Computed values

With DFT-PBEsol, we obtain for Sc₄C₃P (#166) (remark: without LO-TO splitting) a maximum zone-center phonon frequency (no LO-TO splitting) of 532 cm⁻¹.
With DFT-PBEsol, we obtain for USbS (#139) a formation energy per atom of -0.84 eV per atom.
With DFT-PBEsol, we obtain for Al₄PAsSb₂ (#121) a formation energy per atom of -0.26 eV per atom.
With DFT-PBEsol, we obtain for Mn2Pt3Au3 (Pmmm) a formation energy per atom of -0.18 eV per atom.
Calculations on Pt2CoPdNi4Si4 (Pmm2) with DFT-r2SCAN yield an electronic DOS in a window of about ±0.4 eV centered on the Fermi energy of 0.333 states/eV per atom and an energy relative to the I4mm ordering of -8.639 meV per atom.
Calculations on Ba₅Hg (#12) with DFT-r2SCAN yield a formation energy per atom of -0.18 eV per atom.
With optB88-vdW, we obtain for Al₂Se₃S₂ (#8) (uniaxial [010] strain of -1%) an effective mass of electrons of 0.61 m_e.
With DFT-PBEsol, we obtain for InB3N4 (Amm2) (+1.5% biaxial strain in the (010) plane) a calculated bandgap of 0.82 eV.
Calculations on Ta₃W₂Ru₃ (#44) with PET-OMat-S (machine-learned potential) yield a V/N of 16.1 A^3/atom.
Calculations on Hf3Mo2C2N3 (R3m) (at 7.5 GPa) with DFT-r2SCAN yield a calculated bandgap of 0.00 eV.
With PET-OMat-S (machine-learned potential), we obtain for CsNa2Sb (R-3m) an elastic constant C44 of 4.00 GPa, a ν (Hill average) of 0.201, a longitudinal wave speed cL in a polycrystal of 2.505 km/s, a shear sound speed (polycrystalline) of 1.533 km/s and a θD from the mean sound velocity of 146.7 K.
With TM, we obtain for PtAuAg₁₀ (#8) (uniaxial [010] strain of +1.6%) an electronic DOS in a window of about ±0.4 eV centered on the Fermi energy of 0.299 states/eV per atom.